DFT results

tetragonal AsGa3Sb2 (100) (space group I-4m2, No. 119) (4.2 Å film) was studied in PBEsol+D3(BJ) (remark: doubtful: it includes the strain energy of another functional's geometry), where its surface energy equals 0.74 J/m2.
Al substituting for Sn in Sr2HfSnO6 (space group I4/m) (1 in 4) was studied in LDA, where its substitution energy equals -1.85 eV.
monoclinic As4Ba3Zn2 (010) (space group C2/m, No. 12) (6.8 Å film) was studied in PET-OMat-S+D3(BJ) (machine-learned potential), where its surface energy equals 0.78 J/m2.
tetragonal O6Sr2TiZr (100) (space group I4/m, No. 87) (5.6 Å film) was studied in PBEsol, where its ionization potential equals 5.44 eV.
A neutral Ge-on-Si antisite (next to 4 Ge) in Si4Ge3Sn (space group P3m1) (32-atom cell) was studied in r2SCAN, where its calculated gap between filled and empty levels equals 0.170 eV.
orthorhombic CHfN2Zr2 (010) (space group Imm2, No. 44) (4.6 Å film) was studied in PBE, where its mean distance to the nearest neighbour equals 2.207 Å, its distance between the film's outermost nuclei equals 2.356 Å and its shortest distance between two atoms equals 2.162 Å.
An atomically thin sheet of monoclinic MoS2Se2W (space group Cm, No. 8) (3 layers) was studied in r2SCAN+D3(BJ) (remark: doubtful), where its electron effective mass equals 0.48 m_e.
trigonal As2Ga2InSb (11-20) (space group P3m1, No. 156) (6.4 Å film) was studied in LDA, where its calculated band gap equals 0.33 eV.
Within PET-OMat-S (machine-learned potential), a neutral vacant Sc site (VSc) (site 1 of 4) in monoclinic AlInN8Sc6 (space group P2/m, No. 10) (32-atom cell, from the pure elements) is found to have a formation energy of 9.13 eV.
Within PBE+D3, α-PbO2-type GeO2 (100) (space group Pbcn, No. 60) (6.6 Å film) (remark: doubtful: it includes the strain energy of another functional's geometry) is found to have a surface energy of 1.63 J/m2.
Within PBE, an atomically thin sheet of O3Pb4S is found to have a mean distance to the nearest neighbour of 2.405 Å, a height between the outermost atoms of 2.442 Å, a mean distance from O to its 4 nearest neighbours of 2.434 Å and a mean distance from S to its 4 nearest neighbours of 2.650 Å.
trigonal HfN3Zr2 (10-10) (space group P-3m1, No. 164) (8.4 Å film) was studied in WC, where its calculated band gap equals 0.00 eV.
Within r2SCAN, a (100)-oriented slab of PdPtS2 (about 9 Å thick ({101} on the underlying tetragonal axes)) is found to have an ionization potential of 5.61 eV.
monoclinic LiPS3 (space group C2/m, No. 12) was studied in vdW-DF2, where its calculated smallest direct gap equals 2.119 eV.
A neutral Pd self-interstitial (Pd_i) in hexagonal Al9CoEuPd (space group P-6m2, No. 187) (24-atom cell, from the pure elements) was studied in PBEsol, where its formation energy equals -0.61 eV.
wurtzite AlAs (10-10) (space group P6_3mc, No. 186) (17.4 Å film) was studied in SCAN (remark: doubtful: it includes the strain energy of another functional's geometry), where its surface energy equals 0.79 J/m2.